DFT results

| crystal | symmetry | case | theory | remark | result |
|---|---|---|---|---|---|
| monoclinic hafnium oxide | No. 14 | substitutional F impurity at the O site neighboring a substitutional Sn impurity at the Hf site (FO–SnHf), charge 0, spin 1/2, on the O site with 3 Hf at a mean 2.08 Å, about C1 symmetry, nucleus: O with 3 Hf at 2.09 to 2.20 Å, 2.55 Å from the atom with the most spin | HSE06 | this charge is never the stable one | net p spin on the atom (in its PAW sphere) 0.045 electrons |
| reaction Ru(PhEt)(chd)* → Ru(PhEt)* + chd* on Ru(0001) precovered with 0.6 PhEt per nm² | - | 1.59 nm² cell, PhEt: ethylbenzene, chd: 1,3-cyclohexadiene | rev-vdW-DF2 | this method missed its lab check on clean surfaces' barriers; the barrier may be too high, as the path starts above the reactants' lowest state; further bonds break past the saddle | activation barrier from the adsorbed reactant 4.04 eV; energy of the transition state relative to the gas-phase reactant 2.38 eV |
| splitting of surface-bound CH3CH2I into surface-bound C2H5 and I on the molybdenum (110) surface already carrying 2.3 cyclopentadienyl ligands per square nanometer | - | surface cell area 1.75 nm² | RPBE//rev-vdW-DF2 | not checked against measurements | reaction energy (each species adsorbed separately) -1.42 eV |
| Si(001)-2×1 surface without adsorbates | - | band of the bend of SiH bonded to B, C and two Si (the lower in wavenumber of 2 such; one mode per cell) at the reacting site after the step BH3(g) → BH2* + H* (at the two atoms of one dimer (bare Si and bare C)), cell area 2.4 nm² | r²SCAN+rVV10 | the product may have lower forms | harmonic wavenumber 636 cm-1; harmonic wavenumber with D in place of H 460 cm-1 |
| hydroxylated α-Al2O3(0001) surface with 15.3 bridging OH groups per nm² | - | band of the antisymmetric Si-C stretch of CH3 bonded to Si (mixed with the Al-O stretch of OH bonded to two Al; rock of CH3 bonded to Si; 2 modes per cell) at the reacting site before the step O-SiMe3* + ZnEt2 → O-ZnEt* + SiMe3Et (earlier: SiMe3(NMe2) binds at O-H and loses NMe2 as HNMe2), cell area 1.4 nm² | rev-vdW-DF2 | - | mean length of the stretching bonds 1.893 Å |
| α-cristobalite SiO2(101) with 4.9 single silanols per nm² | - | band of the O-H stretch of weakly hydrogen-bonded OH bonded to Si (the higher in wavenumber of 2 such; 3 modes per cell) at the reacting site before the step O-H* + HfCl4 → O-HfCl3* + HCl, 1.6 nm² cell | rev-vdW-DF2 | such values missed their lab check in r2SCAN+rVV10 | harmonic wavenumber (intensity-weighted mean) 3622 cm-1 |
| ZnTe | F-43m | Gd on Zn's site | DD-RSH-CAM | this method missed its lab check | highest stable charge 1 e; lowest stable charge -1 e |
| diamond-cubic Ge | Fd-3m | Sb on Ge's site next to a vacancy of Ge, at the measured lattice, charge -1, spin 1, about C3v symmetry, nucleus: Ge with 4 Ge at 2.45 to 2.50 Å, 2.5 Å from the atom with the most spin, mean of 6 alike | HSE06 | the ground state is unsure; probably depends on the cell's size | net spin on the atom (in its Voronoi cell) 0.056 electrons; net s spin on the atom (in its PAW sphere) 0.004 electrons; net p spin on the atom (in its PAW sphere) 0.027 electrons; net d spin on the atom (in its PAW sphere) 0.002 electrons |
| O vacancy with added N near the interface of monoclinic HfO2(001) on amorphous SiO2 | - | 2.5 Å from interface 1 in m-HfO2 | HISS | one site in one model; shallow levels aren't counted; includes a wider rearrangement of the stack; a more oxidized form may be more stable | stable charge with the Fermi level at the VBM of monoclinic HfO2 5 e; stable charge with the Fermi level at the CBM of monoclinic HfO2 -1 e |
| a Ga dangling bond (backed by three As) near the interface of Al2O3 on In0.5Ga0.5As(110) | - | 1.2 Å into the In0.5Ga0.5As from interface 1, the upper (110) face of In0.5Ga0.5As against Al2O3, total charge -1, reaction: Ga-H + H in a bond of the channel → bare Ga + H2 | HISS | one path at one site in one model; the atom ends bonded to another, not bare; the bonds that change differ from those named; not checked against measurements | reverse barrier 1.07 eV; reaction energy (final less initial state) -0.02 eV |
| a free-standing (112) film of 10 cation layers cut from tetragonal (P42/nmc) ZrO2 | - | indexed on a 3.6 × 3.6 × 5.2 Å cell, bare | r²SCAN+rVV10 | not checked against measurements; it may have no barrier to the lower form; only metastable | surface energy (mean of both faces) 1.91 J/m²; energy relative to the bulk monoclinic (P21/c) phase 501.2 meV per cation; energy above the lowest structure found for this film 28 meV per cation; magnitude of the difference between its faces' vacuum levels 0.00 eV |
| 3C-silicon carbide | - | substitutional Mo impurity at the Si site (MoSi), 3C polytype, charge +1, spin 1/2, about D2d symmetry, nucleus: Si with 4 C at 1.87 to 1.90 Å, 3.13 Å from the atom with the most spin, mean of 8 alike | r²SCAN on HSE06 geometries | the isotropic part lacks core polarization | isotropic ²⁹Si hyperfine coupling a -41.6 MHz; axial ²⁹Si hyperfine coupling b (A∥ = a + 2b) -2.81 MHz |
| amorphous Ga-Zn-O with Ga:Zn = 1:2 | - | O atom (bonded to 2 Ga and 1 Zn at 1.85 to 2.04 Å), sample 4, generated by quenching, no defect introduced | LAK on r²SCAN geometries | such values missed their lab check; a learned potential made the glass | quadrupole coupling C_Q of ¹⁷O 4.64 MHz |
| the aqueous oxidation of the Si-Si bond of SiH(OH)2-SiH3 (a cluster model of silicon) by H2O2 with F⁻ | - | 3 further explicit waters, etchant at 1 mol/L, its parts already together, multistep oxidation | LC-ωPBE-D3(BJ)/SMD//B3LYP-D4 | this method missed its lab check | Gibbs energy barrier at 25 °C (largest rise from the reactants or any minimum reached first) 81.6 kJ/mol; log10 of the Eyring rate per bond in s⁻¹ (25 °C, 1 mol/L of preassociated etchant) -1.5 |
| gaseous SbH2(NiPr2)⁻ | - | doublet, anion of: (diisopropylamido)dihydridoantimony | ωB97X-D3(BJ) | the ion is at best metastable | Hirshfeld charge on the Sb atom -0.14 e; least positive Hirshfeld charge on one lone H on the central Sb -0.17 e; most positive Hirshfeld charge on one lone H on the central Sb -0.09 e; Hirshfeld charge on the diisopropylamido ligand -0.60 e; Hirshfeld spin population on the Sb atom 0.60; lowest Hirshfeld spin population on one lone H on the central Sb 0.01 |
| arsenic triselenide | No. 12 | Ag in an interstitial position (Ag_i), growth conditions chosen to minimise the dopant's formation energy, Ag chemical potential -0.16 eV referenced to the element | r²SCAN+rVV10 with HSE06 band edges | a lower state may be missing; not checked against measurements | formation energy with Fermi level at valence band top (charge +1) 0.06 eV; formation energy with Fermi level at valence band top (charge -1) 1.72 eV; formation energy with Fermi level at valence band top (charge -2) 3.27 eV; formation energy with Fermi level at valence band top (charge -3) 3.84 eV; formation energy with Fermi level in mid gap 0.59 eV |
| BPSG (Si28B6P4O75 model, Si:B:P = 14:3:2) | - | reaction B-O + CH3OH → B-OCH3 + H-O of one molecule with one B-O bond, on average for 3 bonds taken as representative | r²SCAN+rVV10 | this method missed its lab check on reaction energies; the glass is a bond-switching model; at some sites the attacked bond doesn't fully break; at some sites the energy may include a settling of the glass | reaction energy (from the free gas and the empty glass, negative if favourable) -0.08 eV |
| amorphous In2O3 (a-In2O3) | - | In atom (bonded to 5 O at 2.05 to 2.39 Å), sample 6, generated by quenching, no defect introduced | LAK on r²SCAN geometries | such values missed their lab check, which had only other elements; a learned potential made the glass | quadrupole coupling C_Q of ¹¹⁵In -301 MHz |
| amorphous Ga-Zn-O with Ga:Zn = 2:1 | - | Ga atom (bonded to 4 O at 1.82 to 1.92 Å) (the higher in coupling of 2 such), sample 7, generated by quenching, no defect introduced | r²SCAN with semicore states | such values missed their lab check; a learned potential made the glass | quadrupole coupling C_Q of ⁷¹Ga -11.6 MHz |
| the transition state of the gas-phase ligand exchange Pt(CH3)Cl(CO)2 + Al(CH3)3 → Pt(CH3)2(CO)2 + Al(CH3)2Cl | - | singlet path | ωB97X-D3(BJ) | - | Pt-Cl distance (breaking bond) 2.45 Å; Pt-Cl Mayer bond order (breaking bond) 0.46; Al-C distance (breaking bond) 2.04 Å; Al-C Mayer bond order (breaking bond) 0.84; Pt-C distance (forming bond) 2.59 Å; Pt-C Mayer bond order (forming bond) 0.20 |
| amorphous Si3N4 with 4.3 NH2 and 4.3 NH per nm² | - | etch step (*N)2(*NH)Si(NH2) + HF(g) → (*N)2SiF(NH2)···*NH2 (HF adding across the Si-N back bond (to *NH), with a neighbouring group of the surface as the proton's relay), at the Si that starts bonded to N at 1.71, N at 1.71, N at 1.81 and N at 1.85 Å, 1.16 nm² cell | transition-state theory on rev-vdW-DF2//r²SCAN+rVV10 | r2SCAN+rVV10 missed its lab check on barriers; a higher saddle may lie on the way; its edge-sharing tetrahedra may be unusually reactive; one patch of a glass that a learned potential made; one site of one small amorphous model; the saddle covers only a later part of the step; the surface is metastable, as it has a lower form | log10 of the rate of crossing the barrier in s⁻¹ (from the gas at 1 Torr, per free site, 250 °C) -3.9; log10 of the rate of crossing the barrier in s⁻¹ (from the gas at 1 Torr, per free site, 600 °C) -1.4; log10 of the rate constant of crossing the barrier in s⁻¹ (from the adsorbed state, 25 °C) -12.0; log10 of the rate constant of crossing the barrier in s⁻¹ (from the adsorbed state, 250 °C) -1.0; log10 of the rate constant of crossing the barrier in s⁻¹ (from the adsorbed state, 600 °C) 4.8 |
| A-lanthanum oxide | - | substitutional Zr impurity at the La site neighboring an O-site vacancy (ZrLa–VO), charge -2, spin 3/2, on the O site with 4 La at a mean 2.39 Å, about C3v symmetry, nucleus: O with 4 La at 2.34 to 2.49 Å, 5.9 Å from the atom with the most spin | HSE06 | - | net p spin on the atom (in its PAW sphere) 0.003 electrons |
| reaction Rh(acac)(cod)* → Rh(CH3C(O)CHC(CH2)O)(cod)* + H* on Rh(111) precovered with 4.5 C2H5 per nm² | - | 1.57 nm² cell, acac: acetylacetonate, cod: 1,5-cyclooctadiene | RPBE//rev-vdW-DF2 | - | energy of the transition state relative to the gas-phase reactant 3.11 eV |
| luzonite Ga3AlAs4 | No. 215 | substitutional W impurity at the Al site (WAl), ordered phase of the alloy | r²SCAN with HSE06 band edges | spin-orbit coupling matters here, and is left out; less sure for a partly filled d or f shell | transition level above valence band (+1/0) 1.01 eV; transition level below conduction band (+1/0) 0.66 eV; transition level above valence band (0/-1) 1.37 eV; transition level below conduction band (0/-1) 0.30 eV |